| Formula | Space group | Case | Functional | Result |
|---|---|---|---|---|
| La3RhIr | C2/m | - | r2SCAN | ρλ figure of merit along the worst transport axis 38.9 ×10⁻¹⁶ Ω m² |
| BaScOsO6 | P312 | - | r2SCAN | formation energy from the elements -2.3 eV per atom |
| C17H18O4 | Cc | - | HSE06 | theoretical E_gap 3.4 eV |
| GdNiAl4Ge2 | R-3m | 155Gd Mössbauer spectrum | r2SCAN | Gd Mössbauer isomer shift with respect to a source in SmPd3 0.54 mm/s; signed quadrupole coupling constant (QCC) of Gd 1.03 mm/s; Vzz(Gd) 2.35 ×10²¹ V/m²; asymmetry parameter η of the Gd EFG tensor 0.00 |
| CmTa2O7 | C2/m | - | r2SCAN | Cm 6d orbital occupancy per atom 1.2; centroid of the occupied Cm 6d PDOS (EF = 0) -3.41 eV; Cm 5f orbital occupancy per atom 6.9; centroid of the occupied Cm 5f PDOS (EF = 0) -1.77 eV; Ta 5d electron count per atom (filled states) 2.3; DOS-weighted average of E − EF over occupied Ta 5d states -4.19 eV |
| Zr2RuZn | P4/mmm | - | r2SCAN | shear elastic modulus 63.0 GPa; elastic modulus 165 GPa; negative ratio of transverse to axial strain 0.31; mass per unit volume 8.11 g/cm³; bulk modulus −V(∂P/∂V) 145 GPa; universal anisotropy index (5G_V/GR + KV/KR − 6) 0.19 |
| CaNi2Zn3 | P6/mmm | - | r2SCAN | ε′(633 nm) -5.7; imaginary relative permittivity (2nk) at 633 nm 13 |
| Hf2Fe5B4 | Fmmm | - | r2SCAN | Hf 5d projected DOS at the Fermi level (states/eV per Hf atom) 0.45; Fe 3d projected DOS at the Fermi level (states/eV per Fe atom) 0.73; B 2p projected DOS at the Fermi level (states/eV per B atom) 0.12 |
| NH4LiPO3F | P2_1/c | - | r²SCAN + spin-orbit coupling | SOC-induced valence-band spin splitting 0.00 meV; valence-band spin-splitting constant 0.00 eV Å; conduction-electron spin splitting 0.00 meV; coefficient α of the linear-in-k spin splitting in the conduction band 0.00 eV Å |
| CaY3S4 | Pmmm | - | r2SCAN | visible transmittance T_vis at a film thickness of 10 nm 79 %; spectral width of the hyperbolic regime 0.23 eV; average interband contribution to Im(ε) in the 800–2500 nm range 16 |
| Mn4Co5Zn | P4/mmm | - | r2SCAN | Drude plasma frequency 3.07 eV; rms Fermi velocity ⟨v_F²⟩^(1/2) 2.34 ×10⁵ m/s; product of electrical resistivity ρ and carrier mean free path λ 14.2 ×10⁻¹⁶ Ω m²; ωp,min 0.75 eV; maximum plasma frequency 3.72 eV; resistivity scaling figure of merit ρλ for the best axis 9.66 ×10⁻¹⁶ Ω m² |
| ZnNiP2O7 | P2_1/c | - | r²SCAN+U | stiffness coefficient c44 63.8 GPa; stiffness coefficient c55 65.4 GPa; stiffness coefficient c66 59.3 GPa; stiffness coefficient c15 -18.6 GPa; stiffness coefficient c25 -22.7 GPa; stiffness coefficient c35 6.1 GPa |